Formula	Case	Theory	Remark	Result
interstitial fluorine in amorphous indium gallium zinc oxide (In:Ga:Zn = 2:2:1)	at a site where it rests at charge -1 as a fluoride ion, with F bonded to Ga at 2.15 Å, Ga at 2.25 Å, In at 2.27 Å, Fermi level at the conduction band minimum, against ½F2	HSE06	a learned potential made the glass; not checked against measurements; one site in one model	defect formation energy, q = -1 -2.80 eV
nitrogen-on-oxygen substitutional defect in amorphous indium-gallium-zinc oxide (In:Ga:Zn molar ratio of 1:1:4)	at an O site originally bonded to Zn at 1.90 Å, Zn at 1.91 Å, In at 2.07 Å, Fermi level at the conduction band minimum, against ½N2 and ½O2	HSE06	a learned potential made the glass; not checked against measurements, and a related check on crystals missed; one site in one model; may include the glass's own relaxation	defect formation energy, q = -1 3.71 eV
N on O's site in amorphous In-Ga oxide (In:Ga = 3:1)	at an O site originally bonded to In at 2.13 Å, In at 2.21 Å, In at 2.31 Å, In at 2.64 Å, Fermi level at the conduction band minimum, against ½N2 and ½O2	HSE06	a learned potential made the glass; not checked against measurements, and a related check on crystals missed; a single hole may be bound too weakly; one site in one model	defect formation energy, q = 0 4.60 eV
CH3NH adsorbed on Al-terminated Al3Ta(110)	-	r²SCAN+rVV10//rev-vdW-DF2	the same calculation in rev-vdW-DF2 missed its lab check	formation energy taking CH4(g), NH3(g) and H2(g) as reference states -0.24 eV
an interstitial O2 molecule in amorphous In-Ga-Zn oxide (In:Ga:Zn = 2:1:1)	at a site beside a void where it rests at charge 0 as a triplet O2 molecule, with O bonded to no metal, and O bonded to Zn at 2.49 Å, Fermi level at the conduction band minimum, against O2 gas	HISS	a learned potential made the glass; not checked against measurements, and a related check on crystals missed; without dispersion; one site in one model	defect formation energy, q = 0 1.25 eV; defect formation energy, q = -1 0.40 eV
O-site F in amorphous In-Ga mixed oxide ([In]:[Ga] = 1:2)	at an O site originally bonded to Ga at 1.85 Å, In at 2.12 Å, In at 2.19 Å, Ga at 2.21 Å, Fermi level at the conduction band minimum, against ½F2 and ½O2	HISS	a learned potential made the glass; not checked against measurements; one site in one model	defect formation energy, q = +1 0.17 eV
extra H atom at an interstitial site near the amorphous Al2O3/amorphous In3GaZn2O8 interface	0.2 Å into the amorphous Al2O3 from interface 2, bonded to 1 O at charge +1, bonded to 1 Ga at charge -1, Fermi level at the VBM of amorphous In3GaZn2O8, against H2 molecules	HISS	one site in one model; not checked against measurements	formation energy (q = +1) -3.62 eV; formation energy (q = -1) 4.19 eV
COH on Al/Ir-terminated IrAl(110)	-	RPBE//rev-vdW-DF2	the same calculation in rev-vdW-DF2 missed its lab check	formation energy taking CH4(g), H2O(g) and H2(g) as reference states 1.93 eV
CH3CH2CH2 adsorbed on Hf/N-terminated HfN(100)	-	r²SCAN+rVV10//rev-vdW-DF2	the same calculation in rev-vdW-DF2 missed its lab check; the program warned about an electronic state	E_form using CH4 gas and H2 gas as references 1.12 eV
near-interface Si vacancy in a pseudomorphic Si0.75Ge0.25/Si(001) heterostructure	2.0 Å into the Si from interface 1, at a site bonded to 4 Si, Fermi level at the VBM of Si0.75Ge0.25, against Si	r2SCAN	one site in one model; a nearby site is lower; a lower state of another sort isn't counted; not checked against measurements	formation energy (q = +2) 4.41 eV; formation energy (q = +1) 4.11 eV; formation energy (q = 0) 3.91 eV; formation energy (q = -1) 4.16 eV
CH(ads) on Mo5Si3(110) with Si termination	-	rev-vdW-DF2	this method missed its lab check	E_form using CH4 gas and H2 gas as references 0.95 eV
SiBrI(ads) on TaSi2(10-12) with Si termination	-	optB88-vdW//rev-vdW-DF2	the same calculation in rev-vdW-DF2 missed its lab check; some starts fell apart, so it may be short-lived	E_form using HBr, SiH4, HI and H2 gases as references -2.28 eV
HCO adsorbed on Si-terminated NiSi2(111)	-	optB88-vdW//rev-vdW-DF2	the same calculation in rev-vdW-DF2 missed its lab check	formation energy taking CH4(g), H2O(g) and H2(g) as reference states 1.60 eV
O-site F in amorphous In-Ga mixed oxide ([In]:[Ga] = 1:1)	at an O site originally bonded to In at 2.05 Å, In at 2.06 Å, In at 2.09 Å, Fermi level at the conduction band minimum, against ½F2 and ½O2	HSE06 (relaxed in HSE06)	a learned potential made the glass; not checked against measurements; one site in one model; the ion has left its site, so it's more like an interstitial near a neutral vacancy	defect formation energy, q = -1 0.32 eV
an O vacancy near the interface of amorphous Al2O3 on bixbyite In2O3(001)	0.0 Å into the bixbyite In2O3 from interface 1, at a site bonded to 1 Al + 2 In, Fermi level at the VBM of bixbyite In2O3, against O2 molecules	HISS	one site in one model; not checked against measurements	formation energy (q = +1) 2.09 eV
SiHI adsorbed on Cu(111)	-	RPBE//rev-vdW-DF2	the same calculation in rev-vdW-DF2 missed its lab check	formation energy taking SiH4(g), HI(g) and H2(g) as reference states -0.57 eV